{"formula": "barium scandium gold oxide Ba2ScAuO6", "sg": "Fm-3m", "xc": "HSE06", "calculated maximum bandgap in the neighbourhood of the Fermi energy [eV]": 3.097, "calculated occupied-unoccupied gap [eV]": 3.097}